Calculated properties

| formula | space group | system | theory | remark | result |
|---|---|---|---|---|---|
| Bi6WO12 | R-3 | electrons | HSE06 + spin-orbit coupling | - | thermoelectric power at 600 K and a carrier density of 1e+18 cm⁻³ -600 μV/K; thermoelectric power at 600 K and a carrier density of 1e+19 cm⁻³ -404 μV/K; thermoelectric power at 600 K and a carrier density of 1e+20 cm⁻³ -223 μV/K; thermoelectric power at 600 K and a carrier density of 1e+21 cm⁻³ -103 μV/K |
| SnTeSe₄ | C2/m | p-type carriers | r2SCAN + spin-orbit coupling | The undoped crystal's own electrons and holes change the coefficient by 10 μV/K or more up to 10¹⁸ per cm³ at 300 K, up to 10¹⁹ at 600 K and up to 10²⁰ at 900 K, and the second set's often at heavier doping and lower temperature too. Those values, of which some even have their sign reversed, hang on the gap, and on giving electrons and holes the same relaxation time. r2SCAN usually makes a gap too narrow. HSE06 gives these bands a gap of 0.47 eV | thermoelectric power at 600 K and a carrier density of 1e+18 cm⁻³ -19 μV/K; thermoelectric power at 600 K and a carrier density of 1e+19 cm⁻³ 158 μV/K; thermoelectric power at 600 K and a carrier density of 1e+20 cm⁻³ 238 μV/K; thermoelectric power at 600 K and a carrier density of 1e+21 cm⁻³ 96 μV/K |
| CaB₅O₇F₃ | Cmc2₁ | n-type conduction | r2SCAN + spin-orbit coupling | - | thermoelectric power at 600 K and a carrier density of 1e+18 cm⁻³ -524 μV/K; thermoelectric power at 600 K and a carrier density of 1e+19 cm⁻³ -327 μV/K; thermoelectric power at 600 K and a carrier density of 1e+20 cm⁻³ -147 μV/K; thermoelectric power at 600 K and a carrier density of 1e+21 cm⁻³ -17 μV/K |
| BaZnOS (barium zinc oxysulfide) | Cmcm | p-type carriers | r2SCAN + spin-orbit coupling | - | thermoelectric power at 600 K and a carrier density of 1e+18 cm⁻³ 592 μV/K; thermoelectric power at 600 K and a carrier density of 1e+19 cm⁻³ 395 μV/K; thermoelectric power at 600 K and a carrier density of 1e+20 cm⁻³ 206 μV/K; thermoelectric power at 600 K and a carrier density of 1e+21 cm⁻³ 76 μV/K |
| Cd5Te4S | R3m | holes | HSE06 + spin-orbit coupling | - | thermoelectric power at 600 K and a carrier density of 1e+18 cm⁻³ 457 μV/K; thermoelectric power at 600 K and a carrier density of 1e+19 cm⁻³ 263 μV/K; thermoelectric power at 600 K and a carrier density of 1e+20 cm⁻³ 114 μV/K; thermoelectric power at 600 K and a carrier density of 1e+21 cm⁻³ 60 μV/K |
| Rb₂P₃ | Fmmm | p-type carriers | HSE06 + spin-orbit coupling | - | thermoelectric power at 600 K and a carrier density of 1e+18 cm⁻³ 565 μV/K; thermoelectric power at 600 K and a carrier density of 1e+19 cm⁻³ 368 μV/K; thermoelectric power at 600 K and a carrier density of 1e+20 cm⁻³ 184 μV/K; thermoelectric power at 600 K and a carrier density of 1e+21 cm⁻³ 59 μV/K |
| calcite calcium carbonate | R3̄c | p-type carriers | HSE06 + spin-orbit coupling | - | thermoelectric power at 600 K and a carrier density of 1e+18 cm⁻³ 832 μV/K; thermoelectric power at 600 K and a carrier density of 1e+19 cm⁻³ 633 μV/K; thermoelectric power at 600 K and a carrier density of 1e+20 cm⁻³ 435 μV/K; thermoelectric power at 600 K and a carrier density of 1e+21 cm⁻³ 238 μV/K |
| tetragonal ruthenium sesquisilicide | P4̄c2 | p-type carriers | HSE06 + spin-orbit coupling | - | thermoelectric power at 600 K and a carrier density of 1e+18 cm⁻³ 472 μV/K; thermoelectric power at 600 K and a carrier density of 1e+19 cm⁻³ 278 μV/K; thermoelectric power at 600 K and a carrier density of 1e+20 cm⁻³ 116 μV/K; thermoelectric power at 600 K and a carrier density of 1e+21 cm⁻³ 65 μV/K |
| Sr₃Ga₂N₄ | Pnna | p-type carriers | r2SCAN + spin-orbit coupling | - | thermoelectric power at 600 K and a carrier density of 1e+18 cm⁻³ 811 μV/K; thermoelectric power at 600 K and a carrier density of 1e+19 cm⁻³ 613 μV/K; thermoelectric power at 600 K and a carrier density of 1e+20 cm⁻³ 415 μV/K; thermoelectric power at 600 K and a carrier density of 1e+21 cm⁻³ 217 μV/K |
| Ag₃(SO₄)F | P4̄3m | n-type conduction | HSE06 + spin-orbit coupling | - | thermoelectric power at 600 K and a carrier density of 1e+18 cm⁻³ -479 μV/K; thermoelectric power at 600 K and a carrier density of 1e+19 cm⁻³ -284 μV/K; thermoelectric power at 600 K and a carrier density of 1e+20 cm⁻³ -113 μV/K |
| BaPdSi | P2₁3 | n-type conduction | r2SCAN + spin-orbit coupling | The undoped crystal's own electrons and holes change the coefficient by 10 μV/K or more up to 10²¹ per cm³ at 300 K, up to 10²¹ at 600 K and up to 10²¹ at 900 K, and the second set's often at heavier doping and lower temperature too. Those values, of which some even have their sign reversed, hang on the overlap, and on giving electrons and holes the same relaxation time. HSE06 gives these bands no gap | thermoelectric power at 600 K and a carrier density of 1e+18 cm⁻³ 16 μV/K; thermoelectric power at 600 K and a carrier density of 1e+19 cm⁻³ 16 μV/K; thermoelectric power at 600 K and a carrier density of 1e+20 cm⁻³ 16 μV/K; thermoelectric power at 600 K and a carrier density of 1e+21 cm⁻³ 13 μV/K |
| CaAl4O7 | C2/c | electrons | HSE06 + spin-orbit coupling | - | thermoelectric power at 600 K and a carrier density of 1e+18 cm⁻³ -481 μV/K; thermoelectric power at 600 K and a carrier density of 1e+19 cm⁻³ -286 μV/K; thermoelectric power at 600 K and a carrier density of 1e+20 cm⁻³ -115 μV/K |
| ordered Mg₀.₇₅Cd₀.₂₅O | Pmmm | p-type carriers | r2SCAN + spin-orbit coupling | - | thermoelectric power at 600 K and a carrier density of 1e+18 cm⁻³ 681 μV/K; thermoelectric power at 600 K and a carrier density of 1e+19 cm⁻³ 483 μV/K; thermoelectric power at 600 K and a carrier density of 1e+20 cm⁻³ 286 μV/K; thermoelectric power at 600 K and a carrier density of 1e+21 cm⁻³ 111 μV/K |
| Na₃RhCl₆ (sodium hexachlororhodate(III)) | P3̄1c | n-type conduction | r2SCAN + spin-orbit coupling | The electrons are so heavy that they may hop rather than move in bands, which the calculation assumes | thermoelectric power at 600 K and a carrier density of 1e+18 cm⁻³ -765 μV/K; thermoelectric power at 600 K and a carrier density of 1e+19 cm⁻³ -567 μV/K; thermoelectric power at 600 K and a carrier density of 1e+20 cm⁻³ -368 μV/K; thermoelectric power at 600 K and a carrier density of 1e+21 cm⁻³ -170 μV/K |
| Sc3AlO6 | R-3 | holes | r2SCAN + spin-orbit coupling | - | thermoelectric power at 600 K and a carrier density of 1e+18 cm⁻³ 806 μV/K; thermoelectric power at 600 K and a carrier density of 1e+19 cm⁻³ 607 μV/K; thermoelectric power at 600 K and a carrier density of 1e+20 cm⁻³ 409 μV/K; thermoelectric power at 600 K and a carrier density of 1e+21 cm⁻³ 213 μV/K |
| Pb₆S₅ | C2/m | p-type carriers | r2SCAN + spin-orbit coupling | The undoped crystal's own electrons and holes change the coefficient by 10 μV/K or more up to 10²⁰ per cm³ at 300 K, up to 10²⁰ at 600 K and up to 10²¹ at 900 K, and the second set's often at heavier doping and lower temperature too. Those values, of which some even have their sign reversed, hang on the overlap, and on giving electrons and holes the same relaxation time. r2SCAN can close a real gap. HSE06 gives these bands no gap | thermoelectric power at 600 K and a carrier density of 1e+18 cm⁻³ -14 μV/K; thermoelectric power at 600 K and a carrier density of 1e+19 cm⁻³ -12 μV/K; thermoelectric power at 600 K and a carrier density of 1e+20 cm⁻³ 2 μV/K; thermoelectric power at 600 K and a carrier density of 1e+21 cm⁻³ 44 μV/K |
| Ba₂Ca₂P₂O | I4/mmm | p-type carriers | HSE06 + spin-orbit coupling | - | thermoelectric power at 600 K and a carrier density of 1e+18 cm⁻³ 530 μV/K; thermoelectric power at 600 K and a carrier density of 1e+19 cm⁻³ 336 μV/K; thermoelectric power at 600 K and a carrier density of 1e+20 cm⁻³ 169 μV/K; thermoelectric power at 600 K and a carrier density of 1e+21 cm⁻³ 70 μV/K |
| ordered ZnSe₀.₂₅S₀.₇₅ | R3m | n-type conduction | HSE06 + spin-orbit coupling | - | thermoelectric power at 600 K and a carrier density of 1e+18 cm⁻³ -370 μV/K; thermoelectric power at 600 K and a carrier density of 1e+19 cm⁻³ -184 μV/K; thermoelectric power at 600 K and a carrier density of 1e+20 cm⁻³ -56 μV/K |
| Sr₂MgSb₂ | Cmc2₁ | p-type carriers | HSE06 + spin-orbit coupling | - | thermoelectric power at 600 K and a carrier density of 1e+18 cm⁻³ 554 μV/K; thermoelectric power at 600 K and a carrier density of 1e+19 cm⁻³ 357 μV/K; thermoelectric power at 600 K and a carrier density of 1e+20 cm⁻³ 176 μV/K; thermoelectric power at 600 K and a carrier density of 1e+21 cm⁻³ 49 μV/K |
| La₃(BO₃)S₃ | P1̄ | p-type carriers | HSE06 + spin-orbit coupling | - | thermoelectric power at 600 K and a carrier density of 1e+18 cm⁻³ 625 μV/K; thermoelectric power at 600 K and a carrier density of 1e+19 cm⁻³ 428 μV/K; thermoelectric power at 600 K and a carrier density of 1e+20 cm⁻³ 238 μV/K; thermoelectric power at 600 K and a carrier density of 1e+21 cm⁻³ 88 μV/K |
| CuIn₄SbS₈ | R3m | p-type carriers | HSE06 + spin-orbit coupling | - | thermoelectric power at 600 K and a carrier density of 1e+18 cm⁻³ -112 μV/K; thermoelectric power at 600 K and a carrier density of 1e+19 cm⁻³ 360 μV/K; thermoelectric power at 600 K and a carrier density of 1e+20 cm⁻³ 309 μV/K; thermoelectric power at 600 K and a carrier density of 1e+21 cm⁻³ 106 μV/K |
| PbSbO2Cl | Cmcm | holes | HSE06 + spin-orbit coupling | - | thermoelectric power at 600 K and a carrier density of 1e+18 cm⁻³ 670 μV/K; thermoelectric power at 600 K and a carrier density of 1e+19 cm⁻³ 472 μV/K; thermoelectric power at 600 K and a carrier density of 1e+20 cm⁻³ 275 μV/K; thermoelectric power at 600 K and a carrier density of 1e+21 cm⁻³ 102 μV/K |
| ZrPtSi | Pnma | n-type conduction | HSE06 + spin-orbit coupling | - | thermoelectric power at 600 K and a carrier density of 1e+18 cm⁻³ -19 μV/K; thermoelectric power at 600 K and a carrier density of 1e+19 cm⁻³ -20 μV/K; thermoelectric power at 600 K and a carrier density of 1e+20 cm⁻³ -34 μV/K; thermoelectric power at 600 K and a carrier density of 1e+21 cm⁻³ -42 μV/K |
| Mg3In2F8 | C2/m | electrons | HSE06 + spin-orbit coupling | - | thermoelectric power at 600 K and a carrier density of 1e+18 cm⁻³ -669 μV/K; thermoelectric power at 600 K and a carrier density of 1e+19 cm⁻³ -471 μV/K; thermoelectric power at 600 K and a carrier density of 1e+20 cm⁻³ -277 μV/K; thermoelectric power at 600 K and a carrier density of 1e+21 cm⁻³ -101 μV/K |
| chalcopyrite MgSiN2 | I-42d | electrons | HSE06 + spin-orbit coupling | - | thermoelectric power at 600 K and a carrier density of 1e+18 cm⁻³ -469 μV/K; thermoelectric power at 600 K and a carrier density of 1e+19 cm⁻³ -274 μV/K; thermoelectric power at 600 K and a carrier density of 1e+20 cm⁻³ -106 μV/K |
| C₁₆H₁₄K₂N₆O₅ | C2 | p-type carriers | r2SCAN + spin-orbit coupling | The holes are so heavy that they may hop rather than move in bands, which the calculation assumes | thermoelectric power at 600 K and a carrier density of 1e+18 cm⁻³ 771 μV/K; thermoelectric power at 600 K and a carrier density of 1e+19 cm⁻³ 573 μV/K; thermoelectric power at 600 K and a carrier density of 1e+20 cm⁻³ 374 μV/K; thermoelectric power at 600 K and a carrier density of 1e+21 cm⁻³ 171 μV/K |
| LiBeBO₃ | P1̄ | n-type conduction | r2SCAN + spin-orbit coupling | - | thermoelectric power at 600 K and a carrier density of 1e+18 cm⁻³ -534 μV/K; thermoelectric power at 600 K and a carrier density of 1e+19 cm⁻³ -337 μV/K; thermoelectric power at 600 K and a carrier density of 1e+20 cm⁻³ -158 μV/K; thermoelectric power at 600 K and a carrier density of 1e+21 cm⁻³ -68 μV/K |
| SrGaAlTe₄ | P4/nbm | p-type carriers | HSE06 + spin-orbit coupling | - | thermoelectric power at 600 K and a carrier density of 1e+18 cm⁻³ 585 μV/K; thermoelectric power at 600 K and a carrier density of 1e+19 cm⁻³ 389 μV/K; thermoelectric power at 600 K and a carrier density of 1e+20 cm⁻³ 207 μV/K; thermoelectric power at 600 K and a carrier density of 1e+21 cm⁻³ 76 μV/K |
| Na₂O₂ (sodium peroxide) | P6̄2m | n-type conduction | r2SCAN + spin-orbit coupling | - | thermoelectric power at 600 K and a carrier density of 1e+18 cm⁻³ -567 μV/K; thermoelectric power at 600 K and a carrier density of 1e+19 cm⁻³ -370 μV/K; thermoelectric power at 600 K and a carrier density of 1e+20 cm⁻³ -184 μV/K; thermoelectric power at 600 K and a carrier density of 1e+21 cm⁻³ -63 μV/K |
| K₂HgO₂ | I4/mmm | n-type conduction | HSE06 + spin-orbit coupling | - | thermoelectric power at 600 K and a carrier density of 1e+18 cm⁻³ -694 μV/K; thermoelectric power at 600 K and a carrier density of 1e+19 cm⁻³ -495 μV/K; thermoelectric power at 600 K and a carrier density of 1e+20 cm⁻³ -297 μV/K; thermoelectric power at 600 K and a carrier density of 1e+21 cm⁻³ -105 μV/K |
| Sr₂Ti₃O₈ | C2/m | p-type carriers | HSE06 + spin-orbit coupling | - | thermoelectric power at 600 K and a carrier density of 1e+18 cm⁻³ 782 μV/K; thermoelectric power at 600 K and a carrier density of 1e+19 cm⁻³ 584 μV/K; thermoelectric power at 600 K and a carrier density of 1e+20 cm⁻³ 386 μV/K; thermoelectric power at 600 K and a carrier density of 1e+21 cm⁻³ 198 μV/K |
| Sr3Al2Ge2 | Immm | holes | HSE06 + spin-orbit coupling | - | thermoelectric power at 600 K and a carrier density of 1e+18 cm⁻³ -3 μV/K; thermoelectric power at 600 K and a carrier density of 1e+19 cm⁻³ -3 μV/K; thermoelectric power at 600 K and a carrier density of 1e+20 cm⁻³ -4 μV/K; thermoelectric power at 600 K and a carrier density of 1e+21 cm⁻³ -8 μV/K |